{"formula": "α-cristobalite SiO2(101) at a hydroxyl coverage of 4.9 nm⁻² (one OH per silanol Si)", "case": "reaction Zn-O-H* + GaMe3 → Zn-O-GaMe2* + CH4 (next cycle's ligand exchange; following O-H* + ZnMe2 → O-ZnMe* + CH4 and then O-ZnMe* + H2O → O-Zn(OH)* + CH4; the grafted Zn is bonded to one O and one OH of the surface), 1.63 nm² supercell", "xc": "HSE06-D3(BJ)//r2SCAN+rVV10", "remark": "r2SCAN+rVV10 missed its lab check on barriers; a higher saddle may lie on the way; a lower path may exist", "Ea (from the adsorbed state) [eV]": 1.17, "TS energy relative to isolated reactants [eV]": 0.07, "E(TS) − E(adsorbed products) [eV]": 1.41}